tetragonal PdBaTe2 (I-4m2, No. 119); DFT-r2SCAN; mean density of states in a window of roughly ±0.2 eV centred on E_F: 0.396 states/eV per atom; Fermi-surface average of v_F: 4.794 10⁵ m/s; modulus of rigidity (Hill average): 20.75 GPa; aggregate Young's modulus Y (VRH): 54.84 GPa; elastic stiffness constant C11: 85.47 GPa; elastic stiffness constant C12: 32.68 GPa